α-cristobalite SiO2(101) with a single-silanol density of 4.9 nm⁻², band of the B-O stretch of O bonded to B and Hf (mixed with the B-O stretch of O bonded to B and Si; one mode per cell) at the reacting site after the step B-O-H* + Hf(NMe2)4 → B-O-Hf(NMe2)3* + HNMe2 (earlier: BCl3 binds at O-H and loses Cl as HCl, then H2O replaces the grafted group's Cl with OH, releasing HCl (twice)), 1.6 nm² cell / r2SCAN+rVV10 (remark: the product may have lower forms) / average length of the bonds undergoing the stretching vibration: 1.348 Å / longitudinal Cartesian force constant between the bonded atoms: 28.7 eV/Å² / contribution of the assigned motion to the band: 50 %
β-Si3N4(0001) with 6.0 NH2/nm² and 6.0 NH/nm², band of the Si-N stretch of NH2 bonded to Si (mixed with the rock of CH3 bonded to Si; one mode per cell) at the reacting site after the step N-H* + SiMe3Cl → N-SiMe3* + HCl, 1.5 nm² cell / rev-vdW-DF2 (remark: the product may have lower forms) / average length of the bonds undergoing the stretching vibration: 1.735 Å